DFT results

compound & symmetry & case & functional & computed minimum vertical band gap [eV] & observed \\
\hline
GaAl2BAs4 & Cm & +1.6% uniaxial strain along [100] & HSE06@PBE & 0.928 & - \\
Pb2SbTaO6 & Pmm2 & - & vdW-DF-cx & 0.992 & - \\
Pb2SnTiO6 & R3m & (0001) plane strained biaxially by -2% & HSE06 hybrid DFT & 4.199 & - \\
In6P5As & C222 & -2.4% biaxial strain in the (001) plane & HSE06@PBE & 1.084 & - \\
Pb2ZrTiO6 (PZT 50/50) & Pmm2 & - & GW (G0W0@PBE) & 3.665 & - \\
WMoS4 & Pm & - & HSE06@PBE & 2.126 & Mo0.5W0.5S2 (alloy, P63/mmc): smallest direct gap = 1.86 eV (300 K, A exciton transition energy, exciton binding not added) \\
GaAlSb2 & P3m1 & - & rSCAN & 0.517 & - \\
α-magnesium sulfate & - & (001) plane strained biaxially by -0.5% & HSE06@PBE & 8.025 & - \\
InBN2 & P3m1 & - & PBE0 & 2.170 & - \\
GaInO3 & R-3 & on the lattice of ScInO3 & PBEsol0 & 3.386 & unstrained GaInO3 (β-Ga2O3 type, C2/m): band gap = 3.3 eV (approximate) \\
W3MoO12 & P4mm & - & HSE06@PBE & 1.815 & - \\
TiSiO4 (titanium orthosilicate) & F-43m & - & PBEsol0 & 6.777 & - \\
Ge3Si3N8 & Pm & - & HSE06@PBE & 4.961 & - \\
BaCu2S2 & I4/mmm & -1% uniaxial strain parallel to [100] & RPBE & 0.687 & unstrained BaCu2S2 (α, Pnma): band gap = 2.3 eV \\
Pb2HfTiO6 & P4/mmm & - & HSEsol & 2.755 & - \\
Li16Sb2N8O & R-3 & P = 3 GPa & WC & 2.480 & - \\